Crystal; Space group; Method; Remark; E_mix (ref. FeSi and RuSi, both Pm-3m) [meV/atom]
FeRu3Si4; Im-3m; r2SCAN+rVV10; doubtful: it includes the strain energy of another functional's geometry; 53.00